First-principles data

DD-PBE0 predicts that interstitial hydrogen in amorphous indium magnesium oxide (In:Mg = 5:1) (E_F − E_CBM = 0, Δμ = 0 with respect to ½H2) (remark: a learned potential made the glass; not checked against measurements) has a standard deviation over samples of the formation energy at the most stable site, charge +1 of 0.17 eV and a sample-to-sample spread (1σ) in the formation energy at the most stable site for charge -1, taking only the hydride form for charge -1 of 0.13 eV.

DD-PBE0 predicts that interstitial hydrogen in amorphous indium–gallium–tin–zinc oxide, In:Ga:Sn:Zn = 2:1:1:2 (E_F − E_CBM = 0, Δμ = 0 with respect to ½H2) (remark: a learned potential made the glass; not checked against measurements) has a standard deviation over samples of the formation energy at the most stable site, charge +1 of 0.21 eV and a sample-to-sample spread (1σ) in the formation energy at the most stable site for charge -1, taking only the hydride form for charge -1 of 0.32 eV.

r²SCAN gives V_O in low-density a-InGaZnO4 (4.75 g/cm³) (E_F − E_CBM = 0, Δμ = 0 with respect to ½O2) (remark: a learned potential made the glass; not checked against measurements) a standard deviation over samples of the formation energy at the most stable site, charge +2 of 0.13 eV.